Computed values

LaSbO4(010) (space group Pbcn, No. 60) (12.9 Å thin film) was studied in PBE0@PBE, where its valence band maximum below the vacuum level equals 6.9 eV.
Within BLYP, PtSi4(101) (space group P4/nbm, No. 125) (3.6 Å thin film) (remark: doubtful: it includes the strain energy of another functional's geometry) is found to have an E_surf of 0.3 J/m2.
MnZnTe2(001) (space group Pnnm, No. 58) (8.3 Å thin film) was studied in DFT (PBE) (remark: doubtful: it includes the strain energy of another functional's geometry), where its E_surf equals -0.2 J/m2.
Within DFT (PBE), B2 FeRh(110) (space group Pm-3m, No. 221) (6.4 Å thin film) (remark: doubtful) is found to have a mean density of states in a window of roughly ±0.2 eV centred on E_F of 0.802 states/eV per atom.
A sheet of In2SeS (space group P-3m1) (2 layers) was studied in HSE06@PBE, where its valence band maximum below the vacuum level equals 6.4 eV.
ordered LiGa0.5Al0.5O2(010) (space group C2/m, No. 12) (4.3 Å thin film) was studied in PBE+D3, where its valence band maximum below the vacuum level equals 5.3 eV.
ordered Cs0.5Rb0.5O3Cl (space group R3m, No. 160) was studied in HSE06@PBE, where its computed largest E_g near the Fermi energy equals 7.038 eV and its computed energy gap between occupied and unoccupied states equals 7.038 eV.
Within DFT-LDA, ordered HgS0.5Te0.5 (space group R3m, No. 160) is found to have a ΔE_f of -0.2 eV per atom.
Sc3B5As8 (space group Pm, No. 6) was studied in r2SCAN meta-GGA, where its mean density of states in a window of roughly ±0.4 eV centred on E_F equals 0.245 states/eV per atom.
A Ti dopant on a Bi site in a sheet of BiSbS3 (1 in every 4 substituted) was studied in DFT (PBE) (remark: doubtful: the moment doesn't fit the electron count, so bands are partly filled on this k-mesh), where its computed largest E_g near the Fermi energy equals 0.832 eV and its computed energy gap between occupied and unoccupied states equals 0.000 eV.
γ-LiBO2(110) (7.4 Å thin film) was studied in DFT (PBE), where its E_surf equals 0.7 J/m2.
The (0001) surface of HfNi3 (space group P63/mmc) (10.7 Å film) was studied in r2SCAN meta-GGA, where its work function equals 4.8 eV.
Within DFT-LDA, the (110) surface of SrCaTe2 (space group P4/mmm) (12.9 Å film) is found to have an electron affinity of 3.1 eV.
An As dopant on a S site (next to 3 Ta) in TaWS2Se2 (space group P3m1, No. 156) (1 in every 8 substituted) was studied in PBE+D3(BJ), where its substitution energy E_sub equals 2.3 eV.
Within MACE-MPA-0 (machine-learned potential), ordered Cd0.4Hg0.2Zn0.4S(11-20) (space group R3m, No. 160) (8.1 Å thin film) is found to have an E_surf of 0.3 J/m2.
An isolated sheet of Sb2Se3 (space group Pnma, No. 62) (1-layer slab) was studied in DFT-LDA, where its computed smallest direct gap equals 0.823 eV. Measurements on bulk Sb2Se3 (orthorhombic, Pnma) find a smallest direct gap of 1.17 eV (298 K).
A Pb dopant on an In site in Ag3In2Sn (space group P4/mmm, No. 123) (1 in every 8 substituted) was studied in WC, where its mean density of states in a window of roughly ±0.4 eV centred on E_F equals 0.363 states/eV per atom.
Within DFT (PBE), RhGe(100) (space group Pnma, No. 62) (11.3 Å thin film) is found to have a work function of 4.5 eV.
Mg3BeO4 (space group Cm, No. 8) was studied in MACE-MPA-0 (machine-learned potential), where its volume per atom equals 11 Å3/atom.
ZnAl2O4 (space group Cmcm, No. 63) was studied in DFT (PBEsol), where its harmonic average of the effective mass of holes over crystal directions equals 1.415 m_0.
Sc6Ga2CN7 (space group Cm) (far pair) was studied in r2SCAN meta-GGA, where its minimum distance between the two carbon atoms equals 5.247 Å.
Within DFT (PBE), AlTaN2O(010) (space group Cc, No. 9) (6.1 Å thin film) is found to have an electron affinity of 3.7 eV.
Within HSE06 hybrid DFT, an isolated sheet of Si2GeP3 is found to have a computed band gap E_g of 2.5 eV.
Within DFT (PBE), ReO3 (space group P6_322, No. 182) (+1.5% biaxial strain in the (0001) plane) is found to have a mean density of states in a window of roughly ±0.4 eV centred on E_F of 0.277 states/eV per atom.
A Hg dopant on a Cu site (site 1 of 2) in famatinite-type Cu3AsSe4 (1 in every 12 substituted) was studied in DFT (PBEsol), where its substitution energy E_sub equals 0.4 eV.
Al4Ta3NbO16 (space group Immm) was studied in DFT (PBE) (remark: doubtful: it includes the strain energy of another functional's geometry), where its ΔE_f equals -2.9 eV per atom.
The (11-20) surface of CdHgTe2 (space group P3m1) (6.9 Å film) was studied in DFT-LDA (remark: doubtful: it includes the strain energy of another functional's geometry), where its E_surf equals 0.3 J/m2.
tetragonal MoB(110) (5.5 Å thin film) was studied in DFT-LDA, where its E_surf equals 3.3 J/m2.
Within r2SCAN meta-GGA, NbWSi4(100) (space group Cmmm, No. 65) (9.1 Å thin film) (remark: doubtful: it includes the strain energy of another functional's geometry) is found to have an E_surf of 2.2 J/m2.
Within DFT (PBEsol), δ′-Ti2N (space group I4_1/amd, No. 141) is found to have a mean density of states in a window of roughly ±0.4 eV centred on E_F of 0.482 states/eV per atom.
Within HSE06 hybrid DFT, an isolated sheet of ordered W0.5Mo0.5Se1.5Te0.5 (remark: doubtful) is found to have an electron affinity of 3.9 eV.
Within DFT (PBEsol), CoNiSi4(001) (space group C2/m, No. 12) (19.3 Å thin film) is found to have an E_surf of 2.0 J/m2.